Calculated properties

Ca(SeCN)2 [C2/c] by HSE06 => net magnetic moment μ 0.00 μB per atom
monoclinic Zn$_8$AsP$_7$Se$_8$S$_{16}$ [Cm, No. 8] by r2SCAN+D4 => net magnetic moment μ 0.00 μB per atom
Pt2Se3 [C2/m] by r²SCAN => net magnetic moment μ 0.00 μB per atom
columbite-type ZrTi$_2$O$_6$ by HSE06 => net magnetic moment μ 0.00 μB per atom